## Au₄AlP₁₀ (R3m), neutral P monovacancy (site 3 of 4), 30-atom cell, from the pure elements
PET-OMAD-S (machine-learned potential) results
ΔE_f: 1.49 eV

## PbCd₅S₆ (Pm), neutral Cd monovacancy (site 3 of 5), 24-atom cell, from the pure elements
r²SCAN results
ΔE_f: 3.59 eV

## RbO₄Br (Pnma), neutral O monovacancy (site 1 of 3), 48-atom cell, from the pure elements
GGA-PBEsol results
ΔE_f: -0.48 eV

## K₄ThO₄ (C2/m), neutral K monovacancy (5-fold site), 27-atom cell, from the pure elements
BEEF-vdW results
remark: doubtful: it includes the strain energy of another functional's geometry
ΔE_f: 2.57 eV

## Li₂SnF₆ (P4₂/mnm), neutral Li-on-Sn antisite defect, 36-atom cell, from the pure elements
r²SCAN results
ΔE_f: 9.72 eV

## SnGe₆Se₃Te₄ (Cm), neutral Ge-on-Se antisite defect (site 1 of 3), 56-atom cell, from the pure elements
DFT-LDA results
remark: doubtful: it includes the strain energy of another functional's geometry
ΔE_f: 1.69 eV

## Ta₂Ru₅Co (P4/mmm), neutral Co monovacancy, 32-atom cell, from the pure elements
r²SCAN results
ΔE_f: 2.18 eV

## Y₃GaN (Cmcm), neutral Y monovacancy (14-fold site), 30-atom cell, from the pure elements
GGA-PBEsol results
ΔE_f: 2.97 eV

## ordered GaAs₀.₈Sb₀.₂ (I4̄), neutral native Sb interstitial, 40-atom cell, from the pure elements
r²SCAN+D4 results
remark: doubtful: it includes the strain energy of another functional's geometry
ΔE_f: 4.15 eV

## KThCuS₃ (Cmcm), neutral Th monovacancy, 36-atom cell, from the pure elements
SevenNet-0+D3(BJ) (machine-learned potential) results
ΔE_f: 8.66 eV

## Sc3Ga3Al2N8 (P-4), neutral Al vacancy (site 1 of 2), 32-atom cell, from the pure elements
SevenNet-0 (machine-learned potential) results
remark: doubtful: the cell, or its vacuum, may be too small for this result
ΔE_f: 8.48 eV

## MgPb5S2Se4 (P-1), neutral Se vacancy (next to 6 Pb), 36-atom cell, from the pure elements
r²SCAN results
remark: doubtful: it includes the strain energy of another functional's geometry
ΔE_f: 2.24 eV

## Pb₇S₂Se₂Te₃ (C2/m), neutral Te monovacancy (site 2 of 2), 42-atom cell, from the pure elements
r²SCAN+SOC results
remark: doubtful: it includes the strain energy of another functional's geometry
ΔE_f: 2.07 eV

## Ba₂Pd₃AuSn₄ (P4̄m2), neutral Sn monovacancy (site 2 of 3), 30-atom cell, from the pure elements
HSE results
remark: doubtful: it includes the strain energy of another functional's geometry
ΔE_f: 1.75 eV

## ordered Mg₀.₁₂₅Zn₀.₈₇₅S₀.₈₇₅Se₀.₁₂₅ (P3m1), neutral S monovacancy (site 7 of 7), 48-atom cell, from the pure elements
MACE-MPA-0 (machine-learned potential) results
ΔE_f: 3.74 eV

## Ba2Cu3BiO6 (P4/mmm), neutral Bi vacancy, 48-atom cell, from the pure elements
r²SCAN+SOC results
remark: doubtful: it includes the strain energy of another functional's geometry
ΔE_f: 3.45 eV